| Formula | Case | Method | Remark | Result |
|---|---|---|---|---|
| CF₄ on bare wurtzite-structured ZnO(101̄0) | coverage 0.75 per nm², intact | r²SCAN+rVV10 | - | total Bader charge summed over the adsorbate atoms, net of nuclear charge -0.02 e; E_vac(after adsorption) − E_vac(before adsorption) -0.16 eV |
| AlI₃ adsorbed on F-precovered (15.0 nm⁻²) Al-terminated Al₃Ti(110) | 1.4 nm² cell | rev-vdW-DF2 | the surface itself rearranges; it may split as it lands; the layer has a lower arrangement that the search missed; may include a further rebuilding of the surface | q_Bader(ads) 0.08 e; Δφ on adsorption 1.32 eV; harmonic ν_max of the adsorbate 377 cm^-1 |
| MoOCl₃ adsorbed on the Mo(110) surface precovered with 10.7 × 10^14 NH/cm² | 1.12 nm² cell | rev-vdW-DF2 | the layer rearranges into a higher form than its reference, and a lower one may exist; it may split as it lands | q_Bader(ads) -1.73 e; Δφ on adsorption 1.29 eV; harmonic ν_max of the adsorbate 533 cm^-1 |
| SiHI2 adsorbed on Si-terminated tetragonal WSi2(112) precovered with 9.6 CO per nm² | 1.24 nm² cell | rev-vdW-DF2 | the surface itself rearranges; the layer rearranges into a lower form than its reference; an adsorbed state may be short-lived; the layer has a lower arrangement that the search missed; the search may have missed a lower arrangement of the layer; may include a further rebuilding of the surface; the layer is metastable | q_Bader(ads) 0.13 e; Δφ on adsorption -0.25 eV; harmonic ν_max of the adsorbate 2173 cm^-1 |
| adsorbed atomic Cl on Si-terminated TaSi₂(101̄2) precovered with 15.7 × 10¹⁴ F atoms/cm² | 1.53 nm² cell | rev-vdW-DF2 | the surface itself rearranges; the layer rearranges into a lower form than its reference; the search may have missed a lower arrangement of the layer; may include a further rebuilding of the surface | q_Bader(ads) -0.68 e; Δφ on adsorption 0.04 eV; harmonic ν_max of the adsorbate 329 cm^-1 |
| CH₂CH₂I adsorbed on the Ir(111) surface precovered with 2.9 × 10^14 CH₂CHCH₂/cm² | 1.03 nm² cell | rev-vdW-DF2 | the layer rearranges into a higher form than its reference, and a lower one may exist | q_Bader(ads) 0.08 e; Δφ on adsorption -0.04 eV; harmonic ν_max of the adsorbate 3033 cm^-1 |
| H adatom on Si-terminated PtSi(011) (axes b < a < c) at an F precoverage of 7.6 nm⁻² | 1.58 nm² cell | rev-vdW-DF2 | the surface itself rearranges; the layer rearranges into a lower form than its reference; an adsorbed state may be short-lived; the layer has a lower arrangement that the search missed; may include a further rebuilding of the surface | q_Bader(ads) 0.02 e; Δφ on adsorption -0.04 eV; harmonic ν_max of the adsorbate 2115 cm^-1 |
| SiCl₃ on nickel-terminated δ-Ni₂Si(100) (axes b < a < c) with a pre-existing SiCl coverage of 3.8 per nm² | 1.05 nm² cell | rev-vdW-DF2 | - | q_Bader(ads) -0.11 e; Δφ on adsorption 0.18 eV; harmonic ν_max of the adsorbate 516 cm^-1 |
| AsH₃ on fluorinated m-HfO₂(001) (7.6 bridging F/nm²) | coverage 0.95 per nm², intact | r²SCAN+rVV10 | one of several forms of this termination; the surface is metastable, as it has a lower form | total Bader charge summed over the adsorbate atoms, net of nuclear charge 0.12 e; E_vac(after adsorption) − E_vac(before adsorption) -0.64 eV |
| hexafluorobutadiene adsorbed on bare θ-TaN(0001), ending in Ta | coverage 1.12 per nm², intact | r²SCAN+rVV10 | the surface is metastable, as it has a lower form; at best metastable, as a reacted form is lower in r2SCAN+rVV10 | total Bader charge summed over the adsorbate atoms, net of nuclear charge -0.09 e; ΔΦ 0.10 eV |
| CoCp(CO)2 adsorbed on Si(110), with one H on each top Si atom | coverage 0.80 per nm², intact | r²SCAN+rVV10 | - | total Bader charge summed over the adsorbate atoms, net of nuclear charge -0.01 e; E_vac(after adsorption) − E_vac(before adsorption) -0.35 eV |
| Al(CH3)3 adsorbed on Al/Ni-terminated NiAl(110) precovered with 3.0 Me-amd per nm² | 1.64 nm² cell, Me-amd: N,N'-dimethylacetamidinate | rev-vdW-DF2 | - | q_Bader(ads) 0.00 e; Δφ on adsorption 0.07 eV; harmonic ν_max of the adsorbate 3015 cm^-1 |
| COOH on the Ru(0001) surface at a 2,4-dimethylpentadienyl precoverage of 1.3 nm⁻² | 1.59 nm² cell, dmpd: 2,4-dimethylpentadienyl | rev-vdW-DF2 | - | q_Bader(ads) -0.46 e; Δφ on adsorption 0.12 eV; harmonic ν_max of the adsorbate 3525 cm^-1 |
| HfCp(NMe2)3 adsorbed on bare Rh(111) | coverage 1.01 per nm², intact | r²SCAN+rVV10 | partly dissociated, with a bond stretched by over 18% | total Bader charge summed over the adsorbate atoms, net of nuclear charge 0.14 e |
| Ta(NtBu)(NEt2)3 adsorbed on bare Pt(111) | coverage 0.60 per nm², intact | r²SCAN+rVV10 | - | total Bader charge summed over the adsorbate atoms, net of nuclear charge 0.65 e; ΔΦ -1.59 eV |
| SiH₃SiH₂SiH₂ adsorbed on F-precovered (16.3 nm⁻²) Si-terminated NbSi₂(101̄2) | 1.53 nm² cell | rev-vdW-DF2 | the surface itself rearranges; the layer has a lower arrangement that the search missed; may include a further rebuilding of the surface | q_Bader(ads) 0.27 e; Δφ on adsorption -0.50 eV; harmonic ν_max of the adsorbate 2215 cm^-1 |
| Al(CH3)2Cl adsorbed on Al-terminated RuAl(100) precovered with 11.2 CO per nm² | 1.07 nm² cell | rev-vdW-DF2 | - | q_Bader(ads) 0.04 e; Δφ on adsorption 0.10 eV; harmonic ν_max of the adsorbate 3026 cm^-1 |
| atomic I adsorbed on Si-terminated MnP-type RhSi(011) (axes b < a < c) precovered with 8.2 I per nm² | 1.58 nm² cell | rev-vdW-DF2 | the layer rearranges into a higher form than its reference, and a lower one may exist | q_Bader(ads) -0.03 e; Δφ on adsorption -0.01 eV; harmonic ν_max of the adsorbate 136 cm^-1 |
| C2 adsorbed on Ru/Si-terminated CsCl-type RuSi(110) precovered with 12.3 Si per nm² | 0.97 nm² cell | rev-vdW-DF2 | the surface itself rearranges | q_Bader(ads) -2.55 e; Δφ on adsorption 0.00 eV; harmonic ν_max of the adsorbate 1315 cm^-1 |
| SiCl₄* on Si-terminated CoSi₂(111) precovered with 16.1 Si*/nm² | 1.12 nm² cell | rev-vdW-DF2 | - | q_Bader(ads) -0.05 e; Δφ on adsorption -0.11 eV; harmonic ν_max of the adsorbate 592 cm^-1 |
| CuH adsorbed on Al/Cu-terminated θ-CuAl₂(101) | - | rev-vdW-DF2 | - | q_Bader(ads) -1.31 e; adsorption-induced work function shift Δφ for a surface area of 1.41 nm² per adsorbate 0.01 eV; harmonic ν_max of the adsorbate 1321 cm^-1 |
| Ta(NtBu)(NEt2)3 adsorbed on bare β-Ga2O3(010) | coverage 0.49 per nm², intact | r²SCAN+rVV10 | the surface is metastable, as it has a lower form | total Bader charge summed over the adsorbate atoms, net of nuclear charge 0.38 e; E_vac(after adsorption) − E_vac(before adsorption) -1.39 eV |
| CCHCHCHC adsorbate on the Si termination of TiSi(210) (axis convention b < c < a) | - | rev-vdW-DF2 | - | q_Bader(ads) -2.51 e; adsorption-induced work function shift Δφ for a surface area of 0.97 nm² per adsorbate -0.28 eV; harmonic ν_max of the adsorbate 3076 cm^-1 |
| SiCl* on Si-terminated Mo₃Si(110) precovered with 14.8 Si*/nm² | 1.35 nm² cell | rev-vdW-DF2 | the layer has a lower arrangement that the search missed | q_Bader(ads) -0.13 e; Δφ on adsorption 0.06 eV; harmonic ν_max of the adsorbate 508 cm^-1 |
| IrF6 adsorbed on Al/Ir-terminated IrAl(110) precovered with 7.8 H per nm² | 1.02 nm² cell | rev-vdW-DF2 | the layer rearranges into a higher form than its reference, and a lower one may exist; an adsorbed state may be short-lived | q_Bader(ads) -2.37 e; Δφ on adsorption 1.47 eV; harmonic ν_max of the adsorbate 612 cm^-1 |
| SiH₂Cl₂ on F-covered, Si-terminated TiSi₂(111) (C54 phase, F coverage 15.4 nm⁻²) | 1.36 nm² cell | rev-vdW-DF2 | the surface itself rearranges; the layer rearranges into a lower form than its reference; may include a further rebuilding of the surface | q_Bader(ads) 0.03 e; Δφ on adsorption -0.10 eV; harmonic ν_max of the adsorbate 2225 cm^-1 |
| Zr(NEtMe)4 adsorbed on chlorinated rutile TiO2(110), with 2.6 terminal Cl and 2.6 bridging Cl per nm² | coverage 0.44 per nm², intact | r²SCAN+rVV10 | the gap nearly closes, so it's sensitive to the cell and method | total Bader charge summed over the adsorbate atoms, net of nuclear charge 0.92 e; E_vac(after adsorption) − E_vac(before adsorption) -1.32 eV; magnitude of the net Hirshfeld spin moment on the adsorbate 0.94 Bohr magnetons |
| Si(CH3)2(N(C(CH3)(NCH(CH3)2))(CH(CH3)2)) adsorbed on Co(0001) | - | rev-vdW-DF2 | - | q_Bader(ads) -0.02 e; adsorption-induced work function shift Δφ for a surface area of 1.33 nm² per adsorbate -1.50 eV; harmonic ν_max of the adsorbate 3091 cm^-1 |
| HCOOH adsorbate on the clean (111) surface of palladium | coverage 0.95 per nm², intact | r²SCAN+rVV10 | - | total Bader charge summed over the adsorbate atoms, net of nuclear charge -0.01 e; ΔΦ -0.59 eV |
| Al(CH₃)₂ adsorbed on the CH₃-precovered (6.6 nm⁻²), Al/Co-terminated CoAl(110) surface | 0.91 nm² cell | rev-vdW-DF2 | the layer rearranges into a higher form than its reference, and a lower one may exist; an adsorbed state may be short-lived | q_Bader(ads) 0.49 e; Δφ on adsorption 0.24 eV; harmonic ν_max of the adsorbate 2993 cm^-1 |
| CH4 adsorbed on bare TaC(100) | coverage 0.78 per nm², intact | r²SCAN+rVV10 | - | total Bader charge summed over the adsorbate atoms, net of nuclear charge -0.03 e; ΔΦ -0.15 eV |
| SiHI2 adsorbed on Si-terminated NiSi2(111) precovered with 6.1 I per nm² | 1.15 nm² cell | rev-vdW-DF2 | - | q_Bader(ads) -0.04 e; Δφ on adsorption -0.15 eV; harmonic ν_max of the adsorbate 2195 cm^-1 |